Q: What does optB88-vdW//rev-vdW-DF2 give for an adsorbed layer of atomic nitrogen on NiSi(010) (Ni/Si-terminated, cell axes b < a < c) (1.16 nm² cell) (remark: not checked against measurements)?
A: The integral formation energy per adsorbate at 0.9 nm⁻², referred to gaseous N₂ is -1.06 eV, the integral formation energy per adsorbate at 3.5 nm⁻², referred to gaseous N₂ is -1.08 eV, the integral formation energy per adsorbate at 5.2 nm⁻², referred to gaseous N₂ is -1.06 eV and the integral formation energy per adsorbate at 6.9 nm⁻², referred to gaseous N₂ is -1.06 eV.

Q: What does rev-vdW-DF2 give for the (CH₃)₃CN(ads) layer on hex-MoSi₂(101̄1) (Si-term.) (1.07 nm² cell) (remark: not checked against measurements; the surface itself rearranges; a forced packing, past saturation; may be far too high, as forms that rebuild the surface were set aside)?
A: The mean energy of formation per adspecies at a surface density of 5.6 nm⁻², relative to CH₄(g), NH₃(g) and H₂(g) is 3.87 eV.

Q: What does rev-vdW-DF2 give for F adlayer on the Mo(321) surface (1.11 nm² cell) (remark: the surface itself rearranges; may be far too high, as forms that rebuild the surface were set aside)?
A: The integral formation energy per adsorbate at 21.6 nm⁻², referred to gaseous F₂ is -3.49 eV and the integral formation energy per adsorbate at 23.4 nm⁻², referred to gaseous F₂ is -3.39 eV.

Q: What does optB88-vdW//rev-vdW-DF2 give for an overlayer of SiH₃ on Si-terminated Mo₃Si(110) (1.35 nm² cell) (remark: not checked against measurements; at best metastable in rev-vdW-DF2)?
A: The average formation energy per adsorbate at a coverage of 8.9 nm⁻², relative to gas-phase SiH₄ and H₂ is -0.14 eV.

Q: What does r2SCAN+rVV10//rev-vdW-DF2 give for an adlayer of MoCp on Mo/N-terminated β-Mo2N(001) (1.62 nm² cell) (remark: not checked against measurements)?
A: The mean formation energy per adsorbate at 0.6 per nm², against Mo(s), CH₄(g) and H₂(g) is 5.63 eV, the mean formation energy per adsorbate at 1.9 per nm², against Mo(s), CH₄(g) and H₂(g) is 5.34 eV, the mean formation energy per adsorbate at 3.1 per nm², against Mo(s), CH₄(g) and H₂(g) is 5.37 eV, the mean formation energy per adsorbate at 3.7 per nm², against Mo(s), CH₄(g) and H₂(g) is 5.45 eV, the mean formation energy per adsorbate at 4.3 per nm², against Mo(s), CH₄(g) and H₂(g) is 5.73 eV and the mean formation energy per adsorbate at 4.9 per nm², against Mo(s), CH₄(g) and H₂(g) is 6.08 eV.

Q: What does RPBE//rev-vdW-DF2 give for an adlayer of SiCl on Co/Si-terminated CoSi2(110) (1.21 nm² cell) (remark: not checked against measurements; the surface itself rearranges; at best metastable in rev-vdW-DF2; a forced packing, past saturation)?
A: The mean energy of formation per adspecies at a surface density of 10.7 nm⁻², relative to SiH₄(g), HCl(g) and H₂(g) is -0.37 eV.

Q: What does RPBE//rev-vdW-DF2 give for an overlayer of SiH on Si-terminated NbSi₂(101̄2) (1.53 nm² cell) (remark: not checked against measurements; the surface itself rearranges)?
A: The average formation energy per adsorbate at a coverage of 11.7 nm⁻², relative to gas-phase SiH₄ and H₂ is 0.00 eV, the average formation energy per adsorbate at a coverage of 13.7 nm⁻², relative to gas-phase SiH₄ and H₂ is 0.14 eV and the average formation energy per adsorbate at a coverage of 14.3 nm⁻², relative to gas-phase SiH₄ and H₂ is 0.20 eV.

Q: What does rev-vdW-DF2 give for P adlayer on the Ir(111) surface (1.03 nm² cell)?
A: The average formation energy per adsorbate at a coverage of 1.0 nm⁻², relative to gas-phase PH₃ and H₂ is -2.37 eV, the average formation energy per adsorbate at a coverage of 3.9 nm⁻², relative to gas-phase PH₃ and H₂ is -2.30 eV, the average formation energy per adsorbate at a coverage of 5.8 nm⁻², relative to gas-phase PH₃ and H₂ is -2.15 eV, the average formation energy per adsorbate at a coverage of 7.8 nm⁻², relative to gas-phase PH₃ and H₂ is -1.97 eV, the average formation energy per adsorbate at a coverage of 9.7 nm⁻², relative to gas-phase PH₃ and H₂ is -1.72 eV and the average formation energy per adsorbate at a coverage of 11.6 nm⁻², relative to gas-phase PH₃ and H₂ is -1.43 eV.

Q: What does rev-vdW-DF2 give for O adlayer on the Ru(0001) surface (1.02 nm² cell)?
A: The integral formation energy per adsorbate at 1.0 nm⁻², referred to gaseous O₂ is -3.06 eV, the integral formation energy per adsorbate at 3.9 nm⁻², referred to gaseous O₂ is -3.03 eV, the integral formation energy per adsorbate at 5.9 nm⁻², referred to gaseous O₂ is -2.86 eV, the integral formation energy per adsorbate at 7.9 nm⁻², referred to gaseous O₂ is -2.74 eV, the integral formation energy per adsorbate at 9.8 nm⁻², referred to gaseous O₂ is -2.62 eV and the integral formation energy per adsorbate at 11.8 nm⁻², referred to gaseous O₂ is -2.51 eV.

Q: What does RPBE//rev-vdW-DF2 give for an adlayer of acac on Al-terminated RuAl(100) (1.07 nm² cell, acac: acetylacetonate) (remark: not checked against measurements; a forced packing, past saturation)?
A: The mean energy of formation per adspecies at a surface density of 5.6 nm⁻², relative to CH₄(g), H₂O(g) and H₂(g) is 6.71 eV.

Task: estimate the RPBE//rev-vdW-DF2 result for an adlayer of acac on Si-terminated PtSi(011) (axes b < a < c) (1.58 nm² cell, acac: acetylacetonate) (remark: not checked against measurements).
Answer: mean energy of formation per adspecies at a surface density of 0.6 nm⁻², relative to CH₄(g), H₂O(g) and H₂(g) 5.21 eV, mean energy of formation per adspecies at a surface density of 1.3 nm⁻², relative to CH₄(g), H₂O(g) and H₂(g) 5.29 eV, mean energy of formation per adspecies at a surface density of 1.9 nm⁻², relative to CH₄(g), H₂O(g) and H₂(g) 5.36 eV, mean energy of formation per adspecies at a surface density of 3.8 nm⁻², relative to CH₄(g), H₂O(g) and H₂(g) 5.80 eV and mean energy of formation per adspecies at a surface density of 4.4 nm⁻², relative to CH₄(g), H₂O(g) and H₂(g) 6.15 eV

Q: What does optB88-vdW//rev-vdW-DF2 give for atomic silicon on Ni-terminated delta-Ni₂Si(100) (axes b < a < c) (1.05 nm² cell) (remark: not checked against measurements; the surface itself rearranges)?
A: The average formation energy per adsorbate at a coverage of 19.1 nm⁻², relative to gas-phase SiH₄ and H₂ is -0.12 eV.